Simulation summary

r²SCAN+SOC gives electrons in Cu2HfS3 [P21/m] (remark: The undoped crystal's own electrons and holes change the coefficient by 10 μV/K or more up to 10¹⁸ per cm³ at 600 K and up to 10¹⁹ at 900 K, and the second set's often at heavier doping and lower temperature too. Those values hang on the gap, and on giving electrons and holes the same relaxation time. r2SCAN usually makes a gap too narrow. HSE06 gives these bands a gap of 1.40 eV) a Seebeck coefficient at 600 K (doping 1e+18 per cm³) of -618 μV/K, a Seebeck coefficient at 600 K (doping 1e+19 per cm³) of -473 μV/K, a Seebeck coefficient at 600 K (doping 1e+20 per cm³) of -275 μV/K and a Seebeck coefficient at 600 K (doping 1e+21 per cm³) of -74 μV/K.

r²SCAN+SOC gives holes in Ba6Te5Se [C2/m] a Seebeck coefficient at 600 K (doping 1e+18 per cm³) of 595 μV/K, a Seebeck coefficient at 600 K (doping 1e+19 per cm³) of 398 μV/K, a Seebeck coefficient at 600 K (doping 1e+20 per cm³) of 211 μV/K and a Seebeck coefficient at 600 K (doping 1e+21 per cm³) of 80 μV/K.

r²SCAN+SOC predicts that electrons in PdTeI2 [P-1] (remark: The undoped crystal's own electrons and holes change the coefficient by 10 μV/K or more up to 10¹⁸ per cm³ at 300 K, up to 10¹⁹ at 600 K and up to 10²⁰ at 900 K, and the second set's often at heavier doping and lower temperature too. Those values hang on the gap, and on giving electrons and holes the same relaxation time. r2SCAN usually makes a gap too narrow. HSE06 gives these bands a gap of 0.49 eV) has a Seebeck coefficient at 600 K (doping 1e+18 per cm³) of -98 μV/K, a Seebeck coefficient at 600 K (doping 1e+19 per cm³) of -180 μV/K, a Seebeck coefficient at 600 K (doping 1e+20 per cm³) of -181 μV/K and a Seebeck coefficient at 600 K (doping 1e+21 per cm³) of -84 μV/K.

r²SCAN+SOC predicts that holes in Ac2O3 (actinium oxide) [P-3m1] has a Seebeck coefficient at 600 K (doping 1e+18 per cm³) of 813 μV/K, a Seebeck coefficient at 600 K (doping 1e+19 per cm³) of 614 μV/K, a Seebeck coefficient at 600 K (doping 1e+20 per cm³) of 416 μV/K and a Seebeck coefficient at 600 K (doping 1e+21 per cm³) of 220 μV/K.